1. Ag3 Bi2 Ce1 (P-3m1): mTASK largest spin moment on one atom 1.029 μB
2. layered perovskite Rb<sub>2</sub>MnF<sub>4</sub>: HSE12 (remark: not the ground state) largest spin moment on one atom 4.473 μB